1. monoclinic HfO2, V_O-V_O pair, charge -1, spin 1/2, on the O site with 4 Hf at a mean 2.20 Å and the O site with 4 Hf at a mean 2.20 Å, about Ci symmetry, nucleus: Hf with 7 O at 2.02 to 2.25 Å, 3.91 Å from the atom with the most spin, mean of 2 alike: HSE (remark: hardly checked against measurements for such a metal; the orbital term is left out, and may be large; the isotropic part lacks core polarization) ¹⁷⁷Hf Fermi contact hyperfine interaction 3.81 MHz, ¹⁷⁷Hf anisotropic hyperfine parameter b (A∥ = a + 2b) 0.14 MHz